Computed values

- ordered W0.5Mo0.5N(100) surface [#58], slab thickness = 4.9 Å: DFT (PBEsol) density of states within about 0.2 eV of the Fermi energy 0.412 states/eV per atom
- sodium tin tungsten oxide (Na2SnWO6) [#148], Mo_W defect, 1 out of 4: DFT (PBEsol) lattice parameter a 5.487 Å, unit cell dimension c 13.53 Å, ⟨dNN⟩ (dopant site, 6-fold coordination) 1.909 Å, volumetric strain based on volume per atom -0.127 %
- C49 TiSi2(001) surface [#63], slab thickness = 5.3 Å: optB88-vdW work function Φ 4.7 eV; vs measured: TiSi2 (Fddd): work function 4.1 eV
- W2As2IBr [Pm]: r²SCAN+D3(BJ) density of states within about 0.4 eV of the Fermi energy 0.443 states/eV per atom, energy of mixing ΔE_mix (reference states: WAsI and WAsBr, both in space group Pm) 17.10 meV/atom